{"formula": "Ga2O3 (amorphous)", "case": "reaction Ga-O + H2 → Ga-H + H-O of one molecule with one Ga-O bond, product structure, from one representative bond of length 1.92 Å between the attacked Ga (bound to 5 O) and the departing O (bound to 3 Ga, at 113° and 115° to the bond)", "xc": "r2SCAN+rVV10", "remark": "a learned potential made the glass; other bonds change too; reducing the cations instead may be far more favourable", "Ga(attacked)–O(leaving) distance [angstrom]": 3.69, "Ga(attacked)–H(attacking, from the molecule) distance [angstrom]": 1.58, "interatomic distance between the reacting molecule's attacking H and the migrating H [angstrom]": 2.94, "O(leaving)–H(transferred) distance [angstrom]": 0.99}